DFT results

crystal  space group  case  theory  remark  result
NbRu2Pt  C2/m, #12  -  DFT-HSE06  -  calculated band gap E_g 0.00 eV
TiZr2  P6/mmm  -  DFT-HSE06  -  near-Fermi-level density of states (DOS, window half-width ≈ 0.2 eV) 0.694 states/eV per atom; average v_F 3.218 10⁵ m/s
Al4PAsSb2  P-4m2, #115  -  HISS+SOC  -  electron effective mass 0.24 m_0
CoW  Pm-3m, #221  -  DFT-HSE06  not the ground state; without LO-TO splitting  highest-frequency Γ mode without LO–TO splitting 248 cm⁻¹
LiNbPtZn  F-43m  -  LC-ωPBE  -  calculated min. direct gap 5.605 eV
HfZr2GeO8  I-42m, #121  -  r2SCAN+D3(BJ)  -  average volume per atom 10.8 A^3/atom
hexagonal boron nitride  -  ε_biax = +2.4% in the (0001) plane, all other strains zero  DFT (LDA)  -  strain energy E_s 32.03 meV per atom; mean biaxial stress (tension positive) 24.86 GPa
Mo3Cr  Immm, #71  -  DFT (LDA)  -  near-Fermi-level density of states (DOS, window half-width ≈ 0.2 eV) 0.715 states/eV per atom; average v_F 5.757 10⁵ m/s
Li2PbBr4  C2/m, #12  -  DFT-PBEsol  -  θ_D from elastic constants 105.4 K
LaLuAg2O2  Imma, #74  -  MS1  -  average volume per atom 19.4 A^3/atom
Ga3AlAs2Sb2  Cmm2, #35  -  DFT-PBEsol  -  θ_D from elastic constants 293.1 K
Li5AgH4At2  C222  -  DFT-r2SCAN  -  average volume per atom 16.1 A^3/atom
Cu2ZnPbTe4  I-42m, #121  -  DFT (LDA)  -  average volume per atom 28.1 A^3/atom
Co2AlSi  P4/mmm, #123  -  DFT-PBEsol  -  near-Fermi-level density of states (DOS, window half-width ≈ 0.4 eV) 0.469 states/eV per atom; spin polarisation of the electronic states near the Fermi level 11.93 %; max. Γ phonon freq. (computed cell) 426.4 cm⁻¹; maximum local spin moment 0.588 Bohr magnetons; ΔH_mix relative to CoSi (Pm-3m) and CoAl (Pm-3m) -54.33 meV per atom
La4Au2Zn5Ag  Fmm2, #42  -  MACE-MPA-0 (machine-learned potential)  doubtful: the cell and its end members may not have kept one structure  ΔH_mix relative to La2AuAg3 (Pmm2) and La2AuZn3 (Pmm2) -7.338 meV per atom
Cd2Zn3O5  Imm2, #44  -  DFT-PBEsol  -  average volume per atom 13.3 A^3/atom